DFT results

[PET-OMAD-S (machine-learned potential)] WTi2Pt (P4/mmm): elastic modulus C44 = 71.49 GPa, Poisson's ratio νH in the Hill approximation = 0.336, longitudinal sound velocity vl (polycrystalline) = 4.702 km/s, polycrystalline transverse sound velocity = 2.335 km/s, ΘD (elastic) = 314.8 K